Simulation summary

HSE06+D3 predicts that InSe (space group P-6m2, hexagonal) has a volume per atom of 30.7 A^3/atom.

HSE06 hybrid DFT predicts that CuTiNbO5 (space group P2_1/c, monoclinic) (NSP calculation) has a volume per atom of 12.3 A^3/atom.

r2SCAN+rVV10 gives Bi2Hg3O6 (space group R-3c, rhombohedral) a volume per atom of 20.5 A^3/atom.

HSE06 hybrid DFT gives Y3O3N (space group R-3m) a volume per atom of 15.6 A^3/atom.

HSE06+D3 gives WMoSe2S2 (space group P-6m2) a volume per atom of 17.7 A^3/atom.

r2SCAN meta-GGA predicts that YAg2Zn2(AsO4)3 (space group I41/acd) has a volume per atom of 12.0 A^3/atom.

r2SCAN meta-GGA gives LiInTi2O6 (space group Pmc2_1, orthorhombic) a volume per atom of 10.5 A^3/atom.

r2SCAN+U gives MnPdPt2O6 (space group P1) a volume per atom of 11.8 A^3/atom.

r2SCAN meta-GGA predicts that Ag2MgSiTe4 (space group Pmn2_1, orthorhombic) has a volume per atom of 31.3 A^3/atom.

HSE06+D3 gives InSbSe3 (space group Pnma, orthorhombic) a volume per atom of 25.5 A^3/atom.

r2SCAN meta-GGA predicts that Y2ZrNb2B10 (space group P6mm) has a volume per atom of 10.4 A^3/atom.

r2SCAN+U gives Tl2VO3 (space group P2_1/m, monoclinic) a volume per atom of 19.3 A^3/atom.